Calculated properties

Stillinger-Weber (force field) run on ZnCd4S2Se3 (R3m, No. 160), +1% equibiaxial strain in (0001) (remark: without LO-TO splitting) finished: highest zone-center phonon = 399 cm-1
r2SCAN+D3(BJ) run on Sc2Se3 (R-3, No. 148) finished: formation energy = -1.98 eV/atom
PBEsol+D3(BJ)+SOC run on InAlPSb (Pmm2, No. 25), at a pressure of 1 GPa finished: calculated smallest direct gap = 0.190 eV
DFT (PBEsol) run on ordered IrIn0.5Al0.5 (P4/mmm, No. 123) finished: volume = 15.0 Å³/atom
BEEF-vdW run on Ruddlesden-Popper Sr3Fe2O6 (I4/mmm, No. 139) (remark: not the ground state; doubtful: it includes the strain energy of another functional's geometry) finished: formation energy = -2.23 eV/atom [experiment: formation enthalpy = -684.6 kcal/mol (298 K)]
r2SCAN+rVV10 run on VPb2I6 (C2/m, No. 12) finished: formation energy = -1.02 eV/atom
OFR2 run on MoRuAg (I4mm, No. 107) finished: density of states within about 0.2 eV of the Fermi level = 0.754 states/eV per atom, mean Fermi velocity = 4.173 10⁵ m/s
DFT (PBEsol) run on RbHS (Cmcm), +1% biaxial strain in the (001) plane (remark: without LO-TO splitting) finished: highest zone-center phonon = 2539 cm-1
optB86b-vdW run on NaAuPbTe2 (P2/c, No. 13) finished: calculated band gap = 0.94 eV
DFT (r2SCAN) run on Cd3ZnSe3Te (Cm, No. 8), [100] axis strained uniaxially by -1.5% finished: energy relative to the unstrained cell = 0.984 meV/atom, uniaxial stress, positive in tension = -0.726 GPa
r2SCAN+rVV10 run on ordered Sn0.2Ge0.1Si0.7 (R3m, No. 160) (remark: doubtful: the gap is so narrow that the bands may be inverted) finished: electron effective mass = 0.29 m_e
DFT (r2SCAN) run on Zn4S3Te (Cm) finished: electron effective mass = 0.19 m_e
PET-MAD-S 1.6 (machine-learned potential) run on SrCaMg4P2As2 (Cm, No. 8) finished: formation energy = -1.14 eV/atom
HISS+SOC run on MgLaAgSiGe (C2221, No. 20) finished: volume = 20.9 Å³/atom
PET-MAD-S 1.6 (machine-learned potential) run on Pt2Pd2Ag (C2/m, No. 12) finished: volume = 15.5 Å³/atom
DFT (PBEsol) run on ScPd (Pm-3m) finished: bulk modulus = 125 GPa
r2SCAN+D3(BJ) run on Au2CuPS4 (I-4, No. 82) finished: hole mass (harmonic mean over directions) = 0.698 m_e
PET-MAD-S 1.6 (machine-learned potential) run on Ge5SSeTe3 (Cm, No. 8) finished: volume = 25.8 Å³/atom
DFT (r2SCAN) run on CdLa3O (Pm-3m, No. 221) (remark: doubtful) finished: density of states within about 0.2 eV of the Fermi level = 0.619 states/eV per atom
hybrid DFT (HSE06) run on HfSnS4 (C2/c) finished: calculated band gap = 1.52 eV
DFT (PBEsol) run on BiTeS (C2/m, No. 12), [010] axis strained uniaxially by +2.4% finished: energy relative to the unstrained cell = 2.173 meV/atom, uniaxial stress, positive in tension = 1.003 GPa
PBEsol0+SOC run on CsRbCd2P2 (P4mm), +1.6% biaxial strain in the (001) plane, other dimensions held (remark: without LO-TO splitting) finished: highest zone-center phonon = 248 cm-1
revTPSS run on Ta5W (C2/m) finished: density of states within about 0.4 eV of the Fermi level = 1.133 states/eV per atom
HSEsol run on MgCdZr2Zn2 (Imma, No. 74) finished: density of states within about 0.4 eV of the Fermi level = 0.422 states/eV per atom, energy of mixing from MgZrZn and CdZrZn in the P4/nmm structure = -23.08 meV/atom